Simulation summary

According to r2SCAN on r2SCAN+rVV10 geometries, an Y_Hf + V_O complex at the (100)-plane 180° domain wall in Pca2₁ orthorhombic Hf0.5Zr0.5O2 (with the tetragonal pattern kept and the polar layers in register, cations ordered in planes that alternate along c, charge +1, defect at (0, 0, 0) and (0.25, -0.25, 0.25) of the non-polar parent's cell, 3-fold O site, one defect per 51 Å² of wall, wall moving with oxygen staying in its cation tetrahedron) (remark: not checked against measurements; the defect changes its form as the wall passes; a layer can be half reversed, so the wall's places are only nominal; the wall slides freely from some places; the fixed cell favours places midway through a step; depends on the cell's width; uncorrected for its images' field, which can attract the wall) has a highest overall climb for the wall to pass the defect (easier direction) of 0.913 eV and a highest overall climb for the wall to pass the defect (harder direction) of 1.026 eV. At the r2SCAN on r2SCAN+rVV10 geometries level, the adsorbed product of the step H2 → H* + H* (H2 dissociates at a bond to H) on bare Ir(111) slab (coverage 0.98 per nm²) (remark: the product may have lower forms) shows a work function with the adsorbate of 5.57 eV. At the r2SCAN level, an O atom (bonded to 2 In and 2 Zn; 3.98 Å from the defect) at an O vacancy holding one H (charge -1; as H on metal; the missing O was bonded to 2 In, 1 Ga and 1 Zn; nearest metals In at 1.8 Å, In at 1.9 Å, In at 2.7 Å, In at 3.3 Å and Ga at 3.6 Å) in amorphous In-Ga-Zn oxide (In:Ga:Zn = 5:1:3) (remark: not checked against measurements; a learned potential made the glass; it may ionize in a larger cell; metals trap two of the electrons, and in HSE06 such forms are almost never as stable as charge +1; without the cell's charged background, about 0.2 eV higher per unit of positive charge; with the core hole its sign may differ) shows an initial-state O 1s binding-energy shift (relative to its element's mean in the defect-free film) of 0.07 eV and an initial-state O 1s binding-energy shift (relative to the same atom without the defect) of -0.29 eV. According to rev-vdW-DF2, AlF adlayer on the Rh(111) surface (1.01 nm² cell) (remark: not checked against measurements) has a mean adsorption energy per adsorbate (negative if bound) (15.9 per nm²) of -2.85 eV. According to HSE06 (partly with r2SCAN force constants) + T-matrix and Boltzmann transport, Cl on O's site in bixbyite In2O3 (space group Ia-3) (charge +1, no free-carrier scattering, 1e20 defects/cm³) (remark: the same calculation in r2SCAN missed its lab check on dopants that give free carriers; the defect's scattering is probably a little low) has a lattice thermal conductivity at 300 K (free paths limited by boundaries to 20 nm) of 3.50 W/(m K), a lattice thermal conductivity at 300 K (free paths limited by boundaries to 100 nm) of 5.63 W/(m K) and a lattice thermal conductivity at 300 K (free paths limited by boundaries to 1000 nm) of 9.29 W/(m K). At the ωB97M-V/C-PCM//B3LYP-D4 level, the aqueous cleavage of the B-O bond of B(OH)F-OSi(OH)3 (a cluster model of borosilicate glass) by HF (3 further explicit waters, etchant at 1 mol/L, associative path) (remark: this method missed its lab check) shows a Gibbs energy barrier at 25 °C (largest rise from the reactants or any minimum reached first, even off the path) of 47.5 kJ/mol and a log10 of the Eyring rate per bond in s⁻¹ (25 °C, 1 mol/L of etchant) of 4.5. At the r2SCAN+rVV10 level, Si-substituted rutile TiO2 (1 Si_Ti per 8-f.u. cell) ((101) film clamped to the lattice of MoO2, space group P1) (remark: not checked against measurements) shows a mean bond length of Ti of 1.939 Å, a shortest bond of Ti of 1.823 Å, an effective coordination number of Ti of 5.2, a largest displacement of Ti from its ideal site of 0.28 Å, a mean bond length of Si of 1.747 Å and a shortest bond of Si of 1.695 Å. According to HSE06 on r2SCAN geometries, an In atom (with a share of the trapped electrons; neighbours O at 2.22, 2.27, 2.29, 2.31, 2.35 and 2.44 Å; nearest metal Ga at 2.62 Å; 2.78 Å from the defect) at interstitial H (charge -1; as a hydroxyl; nearest metals Ga at 2.3 Å, Ga at 2.6 Å, Ga at 2.7 Å, In at 2.8 Å and Ga at 3.1 Å) in amorphous In-Ga-O with In:Ga = 1:2 (remark: such values missed their lab check, which had only other elements; a learned potential made the glass; metals trap two of the electrons, and in HSE06 such forms are almost never as stable as charge +1; includes a lasting rearrangement of the glass) has a quadrupole coupling C_Q of ¹¹⁵In of -283 MHz and a field-gradient asymmetry η of 0.40. According to transition-state theory on r2SCAN+rVV10, one Ne atom in H-free amorphous silicon oxycarbide with 9 at.% C (Si42C10O64 model) (at one cell's bottleneck, in a ring of 7 Si and 7 O atoms, centred 2.28 Å from the nearest atom of the undisturbed glass, closest contact Ne to O 2.43 Å) (remark: not checked against measurements; the glass is a bond-switching model; uncertain by an order of magnitude or more; a real film may be far more permeable) has a log10 of the permeability in mol/(m s Pa) (that cell's, dilute gas, 25 °C) of -17.2, a log10 of the permeability in mol/(m s Pa) (that cell's, dilute gas, 200 °C) of -15.9, a log10 of the permeability in mol/(m s Pa) (that cell's, dilute gas, 400 °C) of -15.2 and a log10 of the permeability in mol/(m s Pa) (that cell's, dilute gas, 900 °C) of -14.5. At the r2SCAN+rVV10 level, the reaction Si-CH3 + HF → Si-F + CH4 of one molecule with one Si-CH3 bond in Si36N22C28H54 model of a-SiCN:H at 39 at% H (at one 1.87 Å bond picked for a low transition state, with the attacked Si bonded to 2 N and 2 C, and the leaving C to 3 H and 1 Si at angles of 110°, 111° and 113° to the bond, with the molecule beside it, before it reacts) (remark: the glass is a bond-switching model) shows a distance from the attacked Si to the leaving C of 1.86 Å, a distance from the attacked Si to the molecule's F of 4.05 Å, a distance from the molecule's F to the transferred H of 1.00 Å and a distance from the leaving C to the transferred H of 4.14 Å. At the PBE0-D3(BJ)//ωB97X-D3(BJ) level, gaseous B(OMe)3 (name: trimethoxyborane) (remark: not checked against measurements) shows a vertical ionization energy of 10.13 eV and an adiabatic ionization energy of 9.80 eV. According to binary-encounter-Bethe (BEB) theory on Hartree-Fock orbitals with an ωB97M-V threshold, gaseous SiH3(iBu) (name: isobutylsilane) (remark: not checked against measurements) has a peak total electron-impact ionization cross section of 14.8 Å² and an electron energy at the peak of the ionization cross section of 72 eV.